{"formula": "Ni2FeGa", "sg": "Fm-3m", "xc": "DFT-r2SCAN", "elastic constant (C11) [GPa]": 184, "elastic constant (C12) [GPa]": 186, "elastic constant (C44) [GPa]": 112}
{"formula": "YOF", "sg": "Pbca, No. 61", "xc": "DFT-r2SCAN", "elastic constant (C11) [GPa]": 288, "elastic constant (C12) [GPa]": 72.1, "elastic constant (C13) [GPa]": 70.7, "elastic constant (C22) [GPa]": 282, "elastic constant (C23) [GPa]": 71.8, "elastic constant (C33) [GPa]": 296}
{"formula": "La3RhGa3Ge2", "sg": "P-62m, No. 189", "xc": "DFT-r2SCAN", "elastic constant (C11) [GPa]": 99.3, "elastic constant (C12) [GPa]": 51.8, "elastic constant (C13) [GPa]": 52.5, "elastic constant (C33) [GPa]": 156, "elastic constant (C44) [GPa]": 62.2}
{"formula": "CrO(AsO4)", "sg": "P21/c, No. 14", "xc": "r²SCAN+U+rVV10", "elastic constant (C11) [GPa]": 260, "elastic constant (C12) [GPa]": 31.7, "elastic constant (C13) [GPa]": -0.8, "elastic constant (C22) [GPa]": 79.5, "elastic constant (C23) [GPa]": 43.7, "elastic constant (C33) [GPa]": 248}
{"formula": "LiFeMoO4Cl", "sg": "P21/m, No. 11", "xc": "r²SCAN+U", "elastic constant (C44) [GPa]": 16.1, "elastic constant (C55) [GPa]": 21.5, "elastic constant (C66) [GPa]": 22.2, "elastic constant (C15) [GPa]": 3.0, "elastic constant (C25) [GPa]": 6.9, "elastic constant (C35) [GPa]": 4.9}
{"formula": "NbS", "sg": "Pnma, No. 62", "xc": "DFT-r2SCAN", "elastic constant (C44) [GPa]": 58.4, "elastic constant (C55) [GPa]": 117, "elastic constant (C66) [GPa]": 134}
{"formula": "LaRu3B2", "sg": "P6/mmm, No. 191", "xc": "DFT-r2SCAN", "elastic constant (C11) [GPa]": 369, "elastic constant (C12) [GPa]": 168, "elastic constant (C13) [GPa]": 139, "elastic constant (C33) [GPa]": 370, "elastic constant (C44) [GPa]": 98.3}
{"formula": "Ca2(O2)F2", "sg": "C2/m, No. 12", "xc": "DFT-r2SCAN", "elastic constant (C44) [GPa]": 50.5, "elastic constant (C55) [GPa]": 59.9, "elastic constant (C66) [GPa]": 46.6, "elastic constant (C15) [GPa]": -0.7, "elastic constant (C25) [GPa]": 6.1, "elastic constant (C35) [GPa]": 6.4}
{"formula": "NaSnN", "sg": "P63mc", "xc": "r²SCAN+rVV10", "elastic constant (C11) [GPa]": 171, "elastic constant (C12) [GPa]": 41.3, "elastic constant (C13) [GPa]": 16.3, "elastic constant (C33) [GPa]": 96.6, "elastic constant (C44) [GPa]": 18.9}
{"formula": "Sc2O", "sg": "I41/amd", "xc": "DFT-r2SCAN", "elastic constant (C11) [GPa]": 218, "elastic constant (C12) [GPa]": 101, "elastic constant (C13) [GPa]": 66.9, "elastic constant (C33) [GPa]": 190, "elastic constant (C44) [GPa]": 82.5, "elastic constant (C66) [GPa]": 84.0}
{"formula": "ScIrTe", "sg": "F-43m, No. 216", "xc": "DFT-r2SCAN", "elastic constant (C11) [GPa]": 210, "elastic constant (C12) [GPa]": 94.4, "elastic constant (C44) [GPa]": 64.0}
{"formula": "La4Ir2Zn", "sg": "Cm", "xc": "DFT-r2SCAN", "elastic constant (C11) [GPa]": 57.1, "elastic constant (C12) [GPa]": 44.7, "elastic constant (C13) [GPa]": 33.3, "elastic constant (C22) [GPa]": 76.6, "elastic constant (C23) [GPa]": 42.9, "elastic constant (C33) [GPa]": 71.7}
{"formula": "vaterite-type YBO3", "sg": "C2/c, No. 15", "xc": "DFT-r2SCAN", "elastic constant (C46) [GPa]": 1.6}
{"formula": "AlZrSbO6", "sg": "P42nm, No. 102", "xc": "DFT-r2SCAN", "elastic constant (C11) [GPa]": 289, "elastic constant (C12) [GPa]": 177, "elastic constant (C13) [GPa]": 144, "elastic constant (C33) [GPa]": 458, "elastic constant (C44) [GPa]": 112, "elastic constant (C66) [GPa]": 207}
{"formula": "CaAuScSe3", "sg": "P21/m", "xc": "DFT-r2SCAN", "elastic constant (C11) [GPa]": 79.8, "elastic constant (C12) [GPa]": 32.5, "elastic constant (C13) [GPa]": 49.1, "elastic constant (C22) [GPa]": 118, "elastic constant (C23) [GPa]": 38.6, "elastic constant (C33) [GPa]": 71.1}
{"formula": "BaErCuS3", "sg": "Cmcm, No. 63", "xc": "DFT-r2SCAN", "elastic constant (C11) [GPa]": 130, "elastic constant (C12) [GPa]": 39.6, "elastic constant (C13) [GPa]": 24.5, "elastic constant (C22) [GPa]": 92.0, "elastic constant (C23) [GPa]": 34.6, "elastic constant (C33) [GPa]": 130}